Computed values

When Pd substituting for Ni (next to 2 Co, 3 Ni and 6 Si) in Co3Ni3Si4 [Pmm2] (1 in 12) is calculated with HSE12s, the density of states within about 0.4 eV of the Fermi level is 0.222 states/eV per atom, the spin polarisation near the Fermi level is 0.19 %, the net spin moment of the cell is 21.39 μB and the largest spin moment on one atom is 2.126 μB.